Compound, Symmetry, Theory, Remark, ΔH_mix relative to MgCdZn2Te4 (R3m) and MgCdZn2Se4 (R3m) [meV atom⁻¹]
ordered Mg0.25Cd0.25Zn0.5Te0.375Se0.625, Pm, SOGGA, doubtful: it includes the strain energy of another functional's geometry, 31.64